CuAl6 [C2/m, No. 12] / r2SCAN / calculated energy band gap: 0.0 eV
BaCuBi [I41md], (110) surface, 6.6 Å film / HISS / calculated energy band gap: 1.0 eV